Ti₂SeTe₃ in P3m1, no. 156 | PBE+D3(BJ) | calculated band gap Eg: 0.00 eV